crystal; space group; system; theory; remark; result
Cu3Sc3SiSe8; P-4; -; DFT (PBEsol); -; average electron effective mass 0.51 mₑ
BaZrO₃; I4/mcm, #140; +2.25% [110]/[001] shear strain; DFT (PBEsol); -; "E_strain 1.871 meV/atom; shear stress σs 1.912 GPa"
AgAlGeO4; I-4; -1.2% biaxial strain in the (001) plane; CHGNet 0.3.0 (machine-learned potential); -; atomic volume 14.8 Å3/atom
CSe₂; Pa3̄, #205; -; r2SCAN+rVV10; -; lowest zone-centre optic mode frequency (negative when imaginary) 27.26 cm⁻¹
TiW₂Mo₄Al; R3̄m, #166; ordered, space group R3̄m, 50% unlike pairs; PET-OMat-S (machine-learned potential); -; "elastic stiffness constant C44 55.06 GPa; frequency of the highest optical mode at Γ in the computed cell 312.5 cm⁻¹; ΔE relative to the R3̄m ordered structure (100% unlike pairs) 13.58 meV/atom; polycrystalline Poisson's ratio ν (Hill average) 0.362; speed of sound (longitudinal, polycrystalline) 5.285 km s⁻¹; transverse wave speed cT in a polycrystalline solid 2.457 km s⁻¹"
SbGa₃N₂As₂; Cm, #8; pressurized to 3 GPa; HSE06 hybrid DFT; -; D(E) averaged from about 0.2 eV below to about 0.2 eV above EF 0.147 states/eV per atom
B2 TiAl; Pm-3m; -; HSE06 hybrid DFT; -; "D(E) averaged from about 0.2 eV below to about 0.2 eV above EF 0.588 states/eV per atom; average electron speed at the Fermi level 4.938 10⁵ m/s"
Ti₃Sn₂N₅; C2/m, #12; biaxially strained by -1% in the (010) plane; r2SCAN meta-GGA; -; "D(E) averaged from about 0.2 eV below to about 0.2 eV above EF 0.441 states/eV per atom; E_strain 2.027 meV/atom; half-trace of the in-plane stress tensor (compression negative) -2.743 GPa"
SnW₂S₈; P3̄m1, #164; -; r2SCAN+D3(BJ); -; heat of formation -0.23 eV per atom
TaPtCoZn; F4̄3m, #216; -; r2SCAN meta-GGA; not the ground state; atomic volume 14.6 Å3/atom
Ni₂O₃; Ia3̄, #206; -; DFT-LDA; -; "D(E) averaged from about 0.4 eV below to about 0.4 eV above EF 0.663 states/eV per atom; max. atomic spin moment ms 0.000 μB"
SrVMnP₂; I4̄m2, #119; -; PET-OMat-S (machine-learned potential); -; atomic volume 18.4 Å3/atom